{"compound": "GeSi5N8", "space_group": "P-1", "method": "r2SCAN meta-GGA", "calculated bandgap energy [eV]": 4.58}
{"compound": "ZrTiSi(001) surface", "space_group": "I4/mmm, No. 139", "method": "DFT (PBEsol)", "WF [eV]": 3.30}
{"compound": "LaMoB4", "space_group": "Cmmm, No. 65", "method": "r2SCAN+rVV10", "formation energy per atom [eV per atom]": -0.53}
{"compound": "Al3C", "space_group": "R-3m, No. 166", "method": "r2SCAN+rVV10", "formation energy per atom [eV per atom]": -0.01}
{"compound": "CuZn7Ge7TaO24", "space_group": "P1", "method": "r2SCAN meta-GGA", "ε∞ (r2SCAN)": 4.74}
{"compound": "ZrTa2N4(023) surface", "space_group": "Cmcm, No. 63", "method": "r2SCAN meta-GGA", "surface formation energy [J/m²]": 1.53}
{"compound": "Y6Hf5N9", "space_group": "R-3m, No. 166", "method": "r2SCAN meta-GGA", "magnetic moment [μ_B/atom]": 0.00}
{"compound": "potassium metagallate (KGaO2)", "space_group": "Pbca, No. 61", "method": "HSE06 hybrid DFT", "calculated bandgap energy [eV]": 4.94}